Crystal, Case, Theory, Remark, ¹⁷O quadrupole coupling constant (C_Q) [MHz], EFG asymmetry parameter η
a-InGaZnO4 cooled at a rate of 3 × 10¹² K/s, "O atom (bonded to 3 Ga; 3.71 Å from the defect) at an O vacancy holding one H (charge -1; as H on metal; the missing O was bonded to 1 In, 1 Ga and 2 Zn; nearest metals Ga at 1.7 Å, Zn at 1.9 Å, In at 2.4 Å, Zn at 2.5 Å and Ga at 3.5 Å)", r2SCAN meta-GGA, "such values missed their lab check; a learned potential made the glass; it may ionize in a larger cell; metals trap two of the electrons, and in HSE06 such forms are almost never as stable as charge +1", 4.16, 0.47